Calculated properties

## Ga2Al2As3Sb in Cmm2
GFN1-xTB (tight binding) results
Hill shear modulus: 22.66 GPa
E_VRH: 60.41 GPa
Poisson's ratio (Hill): 0.333
empirically estimated Vickers hardness: 3.422 GPa
longitudinal wave velocity of the polycrystalline aggregate: 4.393 km s⁻¹
aggregate shear-wave velocity VS: 2.199 km s⁻¹